Simulation summary

Formula, Space group, Method, Computed Eg [eV]
Mn₂CoH₅ (manganese cobalt hydride), I4mm, r2SCAN+rVV10, 0.00